Simulation summary

[r2SCAN] lanthanum hafnium nitride (LaHf3N4) [P6_3/mmc]: formation energy per atom = -1.82 eV atom⁻¹
[r2SCANh] samarium palladium oxide (Sm2PdO4) [P2_1/c]: formation energy per atom = -2.89 eV atom⁻¹
[r2SCAN] Ba3RuO6 [R-3]: formation energy per atom = -2.22 eV atom⁻¹
[r2SCAN+DMFT at 600 K with a fixed double counting, paramagnetic] V6AlGe [Pm-3]: E_g (DMFT, paramagnetic) = 0.0 eV, DMFT quasiparticle mass enhancement m*/m_b = 1.28, coefficient of the T-linear electronic heat capacity per formula unit in DMFT = 53.4 mJ/(mol K²), largest unscreened (instantaneous) local moment along one axis within DMFT = 1.86 μB, largest long-time local moment (z component, paramagnetic DMFT) = 0.30 μB
[the RPA on formation and cohesion (on r2SCAN's orbitals)] strontium niobium oxide (Sr2Nb5O9) [P4/mmm]: E_coh (RPA) = 6.47 eV atom⁻¹, random-phase-approximation (RPA) formation energy = -2.724 eV atom⁻¹
[r2SCAN] HfPdAl [Amm2]: shear modulus G = 85 GPa, Young's modulus E = 216 GPa
[r2SCAN] lutetium ruthenium germanide (LuRuGe) [P-62m], (10-12) facet: E_vac − E_F = 3.65 eV
[r2SCAN+DMFT at 600 K with a fixed double counting, paramagnetic] Ti6PtAu [Pm-3]: E_g (DMFT, paramagnetic) = 0.0 eV, DMFT quasiparticle mass enhancement m*/m_b = 1.20, instantaneous local moment from dynamical mean-field theory = 1.62 μB
[r2SCAN+rVV10] KMn3S6 [P-3m1] (remark: the magnetic order is undecided): largest atomic magnetic moment = 3.43 μB, spontaneous magnetization = 0.62 T, magnitude of the spin polarization at the Fermi level = 100 %, magnetic energy difference ΔE = E_other − E_FM (lowest-energy other order) = 2 meV per magnetic atom
[HSE06] BiSb3Se6 [P21/m]: calculated direct gap E_g^dir = 1.08 eV
[HSE06] Gd2TeO6 [P2_12_12_1] (remark: the magnetic order is undecided): net spin moment = 0.00 μB per atom
[r2SCAN] CdSiP2 chalcopyrite: shear modulus G = 43 GPa, Young's modulus E = 109 GPa
[r2SCAN] NbV2O6 [P42/mnm]: energy of the lowest non-altermagnetic order relative to the lowest altermagnetic order = -19.5 meV per magnetic atom
[r2SCAN] lithium vanadium nitride (LiV2N3) [P6_3/mcm]: largest atomic magnetic moment = 0.47 μB, spontaneous magnetization = 0.21 T, magnitude of the spin polarization at the Fermi level = 62 %, magnetic energy difference ΔE = E_other − E_FM (lowest-energy other order) = 11 meV per magnetic atom
[HSE06] claudetite (As2O3) [P21/c]: calculated direct gap E_g^dir = 5.23 eV; vs experiment: band gap = 4.0 eV (monoclinic)
[HSE06] NaCaVO4 [Cmcm]: calculated direct gap E_g^dir = 5.34 eV